{"formula": "ZnI adsorbed on the Mo (110) facet", "xc": "rev-vdW-DF2", "remark": "a bond is so stretched that an adsorbate may be little more than its pieces", "net Bader charge on the adsorbate [e]": -0.41, "work function change on adsorption (one adsorbate per 1.12 nm²) [eV]": -0.42, "highest harmonic wavenumber of the adsorbate [cm-1]": 149}
{"formula": "NHN adsorbed on the Ru (101̄5) facet", "xc": "rev-vdW-DF2", "net Bader charge on the adsorbate [e]": -0.93, "work function change on adsorption (one adsorbate per 1.35 nm²) [eV]": -0.22, "highest harmonic wavenumber of the adsorbate [cm-1]": 3309}